## alpha-aluminum trifluoride (R-3c), Be(Al)
DD-RSH-CAM results
distance from the Be atom to its nearest neighbour, F (charge +3): 1.41 Å
displacement of the Be atom from the lattice site (charge +3): 2.19 Å
distance from the Be atom to its nearest neighbour, F (charge +1): 1.48 Å
displacement of the Be atom from the lattice site (charge +1): 0.66 Å
distance from the Be atom to its nearest neighbour, F (charge 0): 1.50 Å
displacement of the Be atom from the lattice site (charge 0): 0.37 Å